aminated monoclinic HfO2(001), with 3.8 bridging NH2 and 3.8 bridging OH per nm², reaction [C4H9S]* + HfCl4 → Cl* + [C4H9S]HfCl3 at a full inhibitor layer of butanethiol (bound by BuSH + NH2* → C4H9S* + NH3; 3.8 per nm²), less one molecule per cell,, 1.06 nm² cell by ωB97M-V//r2SCAN+rVV10 (remark: not checked against measurements; the slab has a lower form) -> E(separated products) − E(separated reactants) 0.67 eV